1. LaCu10In (Pmmm), neutral point defect V_Cu (site 3 of 5), 24-atom cell, from the pure elements: DFT (r2SCAN) formation energy 0.8 eV
2. BaIrPtO6 (P312), neutral point defect Pt_i, 27-atom cell, from the pure elements: hybrid DFT (HSE06) (remark: doubtful: it includes the strain energy of another functional's geometry) formation energy -1.1 eV
3. Sr5Au2Sn5 (C2/m), neutral point defect Sr_Sn (8-fold site), 36-atom cell, from the pure elements: r²SCAN+SOC (remark: doubtful: a label or description may not fit the structure that was computed) formation energy 1.1 eV
4. TiCo (Pnma), neutral point defect V_Co, 32-atom cell, Co-rich: DFT-PBEsol formation energy 1.7 eV
5. Sr2Au6AgZn (C2/m), neutral point defect Zn_i, 30-atom cell, from the pure elements: DFT-PBEsol formation energy -0.6 eV
6. TaNbCo8Al2 (P3m1), neutral point defect V_Co (site 2 of 4), 36-atom cell, from the pure elements: DFT (r2SCAN) formation energy 2.0 eV
7. Ba4CaAl5Sn (P-6m2), neutral point defect V_Al (3-fold site), 33-atom cell, from the pure elements: r²SCAN+SOC (remark: doubtful: it includes the strain energy of another functional's geometry) formation energy 1.1 eV
8. MgCoNi2C (P4/mmm), neutral point defect Mg_Co, 30-atom cell, from the pure elements: hybrid DFT (HSE06) (remark: doubtful: it includes the strain energy of another functional's geometry) formation energy 0.7 eV
9. Sr3GaO (Pm-3m), neutral point defect V_Ga, 40-atom cell, from the pure elements: MACE-MPA-0 (machine-learned potential) formation energy 1.3 eV
10. LaY14Zr (P4/mmm), neutral point defect Zr_i, 32-atom cell, from the pure elements: r²SCAN+SOC (remark: doubtful: it includes the strain energy of another functional's geometry) formation energy 1.7 eV
11. Cs3CuF6 (P-1), neutral point defect V_F (site 3 of 3), 30-atom cell, from the pure elements: DFT (r2SCAN) formation energy 2.4 eV
12. La2ZrPd9 (P4/mmm), neutral point defect Zr_La, 24-atom cell, from the pure elements: vdW-DF-cx (remark: doubtful: it includes the strain energy of another functional's geometry) formation energy 0.2 eV
13. Ta2W2MoSi10 (Fmm2), neutral point defect V_Si (next to 3 Mo, 5 Si, 1 Ta and 1 W), 45-atom cell, from the pure elements: MACE-MPA-0 (machine-learned potential) formation energy 2.0 eV
14. FeIr4ZnGa2 (P4/mmm), neutral point defect Fe_Ir, 32-atom cell, from the pure elements: SevenNet-l3i5 (machine-learned potential) (remark: doubtful: it relaxed to a cell whose proportions differ from the given one's by over 8%) formation energy 0.6 eV
15. Pt2Se3 (C2/m), neutral point defect Se_i, 30-atom cell, Se-rich: r²SCAN+D3(BJ) formation energy 2.2 eV
16. Mg3La4Zn (P4/mmm), neutral point defect Zn_La (14-fold site), 32-atom cell, from the pure elements: r²SCAN+SOC (remark: doubtful: it includes the strain energy of another functional's geometry) formation energy 0.9 eV
17. Zr2AuAg (P4mm), neutral point defect Zr_Au, 32-atom cell, from the pure elements: DFT (r2SCAN) formation energy 2.4 eV
18. Ir4Zn3Si (I4/mmm), neutral O interstitial, 32-atom cell, from the pure elements: DFT (LDA) (remark: doubtful: it includes the strain energy of another functional's geometry) formation energy 0.6 eV
19. TiTaWRu (P4mm), neutral Ta vacancy, 32-atom cell, from the pure elements: hybrid DFT (HSE06) (remark: doubtful: it includes the strain energy of another functional's geometry) formation energy 5.1 eV
20. SrCaAg2 (Pmma), neutral point defect V_Ca, 32-atom cell, from the pure elements: MACE-MPA-0 (machine-learned potential) formation energy 1.7 eV
21. Ti3Fe8Al (P3m1), neutral point defect V_Ti (next to 12 Fe and 4 Ti), 36-atom cell, from the pure elements: rMS-RPBEl (remark: doubtful: it includes the strain energy of another functional's geometry) formation energy 4.2 eV
22. LaAsS (Pnma), neutral point defect V_La, 48-atom cell, from the pure elements: r²SCAN+rVV10 formation energy 8.3 eV
23. ScZnGa5 (P4/mmm), neutral point defect B_i, 28-atom cell, from the pure elements: DFT (r2SCAN) (remark: doubtful: two programs disagree under PBEsol) formation energy 1.1 eV
24. ZrPtSe2Te2 (P3m1), neutral point defect V_Zr (next to 3 Se and 3 Te), 36-atom cell, from the pure elements: optB88-vdW (remark: doubtful: it includes the strain energy of another functional's geometry) formation energy 4.9 eV
25. La6Al2O (Fm-3m), neutral Al-on-La antisite, 36-atom cell, from the pure elements: DFT (r2SCAN) (remark: doubtful) formation energy 0.4 eV
26. Zn3Al2S5Se (R3), neutral Se-on-S antisite (site 1 of 3), 33-atom cell, from the pure elements: SevenNet-l3i5 (machine-learned potential) formation energy 0.4 eV
27. Mo4AlGeC2 (P-6m2), neutral point defect V_Mo (site 1 of 2), 32-atom cell, from the pure elements: LAK (remark: doubtful: it includes the strain energy of another functional's geometry) formation energy 0.5 eV
28. Cd5ZnS4Se2 (Pmm2), neutral point defect V_Cd (next to 3 S and 1 Se), 24-atom cell, from the pure elements: DFT-PBEsol (remark: doubtful) formation energy 3.8 eV
29. Al6P2As3Sb (Pmm2), neutral point defect V_As (site 2 of 3), 24-atom cell, from the pure elements: OFR2 (remark: doubtful: it includes the strain energy of another functional's geometry) formation energy 4.0 eV
30. Ca3Ag2Zn7 (C2/m), neutral point defect Ca_Ag, 36-atom cell, from the pure elements: hybrid DFT (HSE06) (remark: doubtful: it includes the strain energy of another functional's geometry) formation energy 1.0 eV
31. In8Te3Se4S (P3m1), neutral point defect S_Te (site 2 of 3), 48-atom cell, from the pure elements: BEEF-vdW (remark: doubtful: it includes the strain energy of another functional's geometry) formation energy -0.8 eV
32. Ge3Si13 (P1), neutral point defect V_Si (site 2 of 7), 32-atom cell, Si-rich: r²SCAN+SOC (remark: doubtful: it includes the strain energy of another functional's geometry) formation energy 3.7 eV